Computed values

According to HSE06, Ni2CuSn (space group P4/mmm, no. 123) has a density of states within about 0.2 eV of the Fermi level of 0.309 states/eV per atom and a mean Fermi velocity of 8.395 10⁵ m/s.